Computed values

formula & case & theory & remark & energy of segregation from the most favorable bulk Ir site (negative for exothermic segregation) [eV] \\
\hline
O interstitial at the asymmetric Σ27 (1 $\bar{4}$ 1)/($\bar{1}$1 $\bar{4}$ 5) grain boundary in fcc Ir (35.4° misorientation) & site ranked 3 of 123 by stability with a machine-learned interatomic potential (1 = most stable), 1.06 solute atoms/nm² & RPBE & not checked against measurements; the solute changed the boundary's structure & -2.11 \\